Calculated properties

Q: What does GAM give for TiMnCoGe (No. 216)?
A: The longitudinal speed of sound in a polycrystal is 7.025 km/s, the transverse speed of sound in a polycrystal is 4.233 km/s and the elastic Debye temperature is 607.9 K.

Q: What does PBEsol give for MgCdSi2SbP3 (P1)?
A: The longitudinal speed of sound in a polycrystal is 5.422 km/s, the transverse speed of sound in a polycrystal is 2.878 km/s and the elastic Debye temperature is 338.2 K.